Calculated properties

clean GaN(10-10), surface Ga atom (bonded to H and 3 N; 0.2 Å above the adsorbate-free surface's top heavy atom) beside reacted SiH4 (split into SiH3 (on N) and H (on Ga)), surface concentration Γ = 1.01 nm⁻² by r²SCAN ΔSCF on r²SCAN+rVV10 geometries (remark: its lab check passed, but had no case like this; its calibration, in a metal, may not carry over; other products may be lower) -> Ga 2p3/2 binding energy (referenced to the vacuum level of the adsorbate-free surface, calibrated to one measured line) 1122.02 eV
bare β-Ga2O3(010), surface Ga atom (bonded to 3 O, and to N of the adsorbate; 0.1 Å below the adsorbate-free surface's top heavy atom) beside the adsorbed product of the step NH3 → NH2* + H* (NH3 dissociates at a bond to H), coverage 0.73 per nm² by PBEsol ΔSCF on r²SCAN+rVV10 geometries (remark: its lab check passed, but had no case like this; the surface is metastable, as it has a lower form; its calibration, in a metal, may not carry over; the product may have lower forms) -> Ga 2p3/2 binding energy (referenced to the vacuum level of the adsorbate-free surface, calibrated to one measured line) 1123.65 eV
clean GaAs(110), surface Ga atom (bonded to 3 As, and to F of the adsorbate; 0.2 Å below the adsorbate-free surface's top heavy atom) beside reacted XeF2 (split into Xe (with no bond to the surface), F (on Ga) and F (on As)), surface concentration Γ = 0.74 nm⁻² by HSE06 ΔSCF on r²SCAN+rVV10 geometries (remark: its lab check passed, but had no case like this; its calibration, in a metal, may not carry over; other products may be lower) -> Ga 2p3/2 binding energy (referenced to the vacuum level of the adsorbate-free surface, calibrated to one measured line) 1121.82 eV
W(110) (clean surface), Ga atom (bonded to 3 C, and to 3 W of the surface) of intact adsorbed GaMe3, surface concentration Γ = 0.88 nm⁻² by RPBE ΔSCF on r²SCAN+rVV10 geometries (remark: its lab check passed, but had no case like this; its calibration, in a metal, may not carry over; at best metastable, as a reacted form is lower) -> Ga 2p3/2 BE (vs. EF, one-point calibration to experiment) 1116.13 eV
clean In0.5Ga0.5As(110), surface Ga atom (bonded to 2 As, and to 2 F of the adsorbate; 0.2 Å below the adsorbate-free surface's top heavy atom) beside reacted ClF3 (split into Cl (on As and In), F (on Ga), F (on In) and F (on Ga and In)), surface concentration Γ = 0.69 nm⁻² by HSE06 ΔSCF on r²SCAN+rVV10 geometries (remark: its lab check passed, but had no case like this; the alloy is an ordered stand-in; its calibration, in a metal, may not carry over; other products may be lower) -> Ga 2p3/2 binding energy (referenced to the vacuum level of the adsorbate-free surface, calibrated to one measured line) 1121.90 eV
bare cubic TaN(100), distorted, Ga atom (bonded to 3 C, and to N of the surface) of intact adsorbed GaEt3, coverage 0.65 per nm² by PBEsol ΔSCF on r²SCAN+rVV10 geometries (remark: its lab check passed, but had no case like this; the thin slab distorts; the surface is metastable, as it has a lower form; the slab is probably too thin, so it may be 0.4 eV off; its calibration, in a metal, may not carry over) -> Ga 2p3/2 BE (vs. EF, one-point calibration to experiment) 1116.89 eV